First-principles data

[PET-OMAD-S+D3(BJ) (machine-learned potential)] Mg3Sb2O8 [R-3m, rhombohedral]: lowest optical phonon at the zone centre (negative if imaginary) = 162.5 cm⁻¹
[PBEsol] intermetallic ScZrW4 [F-43m, cubic], under biaxial strain of -0.75% in the (111) plane: lowest optical phonon at the zone centre (negative if imaginary) = 130.3 cm⁻¹
[MACE-MPA-0 (machine-learned potential)] magnesium gold gallium germanide (Mg3AuGa3Ge2) [P-62m, hexagonal]: lowest optical phonon at the zone centre (negative if imaginary) = 50.89 cm⁻¹
[PET-OMAD-S (machine-learned potential)] intermetallic CaIn3 [Fm-3m, cubic]: lowest optical phonon at the zone centre (negative if imaginary) = 80.83 cm⁻¹
[PET-MAD-S 1.6 (machine-learned potential)] SrPtZn [P4/nmm]: lowest optical phonon at the zone centre (negative if imaginary) = 70.20 cm⁻¹
[MACE-MPA-0 (machine-learned potential)] intermetallic MgZrRu4 [F-43m, cubic], lattice fixed to that of MgZrFe4: lowest optical phonon at the zone centre (negative if imaginary) = 58.93 cm⁻¹
[SevenNet-l3i5 (machine-learned potential)] Pb4SnS3Se2 [Imm2, orthorhombic], under biaxial strain of -2% in the (100) plane: lowest optical phonon at the zone centre (negative if imaginary) = -104.8 cm⁻¹
[SevenNet-l3i5 (machine-learned potential)] NiCoGe2Si2 [R3m]: lowest optical phonon at the zone centre (negative if imaginary) = 74.46 cm⁻¹
[PBEsol] W3V [Cmmm]: lowest optical phonon at the zone centre (negative if imaginary) = 98.61 cm⁻¹
[PBEsol] tetragonal zircon BiVO4 [I41/amd, tetragonal]: lowest optical phonon at the zone centre (negative if imaginary) = 70.17 cm⁻¹
[PBEsol] ZrVBi [I4/mmm], on the lattice of ZrVSb: lowest optical phonon at the zone centre (negative if imaginary) = 76.48 cm⁻¹
[rVV10] zinc tin oxide (ZnSn3O4) [Pmm2, orthorhombic]: lowest optical phonon at the zone centre (negative if imaginary) = 63.82 cm⁻¹
[GFN1-xTB (tight binding)] BeCu2BrCl3 [Cm, monoclinic], under biaxial strain of -2.4% in the (010) plane: lowest optical phonon at the zone centre (negative if imaginary) = 63.75 cm⁻¹
[PBEsol] wolframite-type NiMoO4 [P2/c, monoclinic], uniaxial [100] strain of +2.4% (remark: not the ground state): lowest optical phonon at the zone centre (negative if imaginary) = 111.7 cm⁻¹
[PBEsol] LaPtSbO6 [P312, trigonal], under biaxial strain of -1.6% in the (0001) plane: lowest optical phonon at the zone centre (negative if imaginary) = 119.8 cm⁻¹, mean electronic relative permittivity = 4.910, long-wavelength refractive index (mean over directions) = 2.216, birefringence (extraordinary less ordinary index) = -0.187
[PET-OMat-S (machine-learned potential)] intermetallic Mo2RhAg [Pmmm, orthorhombic]: lowest optical phonon at the zone centre (negative if imaginary) = 100.8 cm⁻¹